Computed values

Crystal & Space group & Functional & Mass density [g cm⁻³] & E$_{compound}$ − E$_{competing}$ phases [meV atom⁻¹] & E$_{coh}$ [eV/atom] & expt. \\
\hline
orthorhombic MnGeN$_{2}$ & - & r²SCAN & 5.46 & 7 & 4.57 & density 5.388 g/cm³ (MgGeN2 type, orthorhombic, calculated from unit cell) \\
tetragonal Ba$_{2}$Mn$_{3}$CuAs$_{3}$Te & P4/nmm & r²SCAN & 5.87 & 64 & 3.80 & - \\